According to HSE06 on r2SCAN geometries, a Zn atom (bonded to 5 O; 3.03 Å from the defect) at an O vacancy holding one H (charge -1; as H on metal; the missing O was bonded to 3 In and 1 Zn; nearest metals Zn at 1.6 Å, In at 1.9 Å, In at 2.4 Å, In at 2.4 Å and Ga at 3.5 Å) in InGaZnO₄ with an amorphous structure (remark: such values missed their lab check; a learned potential made the glass; metals trap two of the electrons, and in HSE06 such forms are almost never as stable as charge +1) has a quadrupole coupling C_Q of ⁶⁷Zn of 15.7 MHz.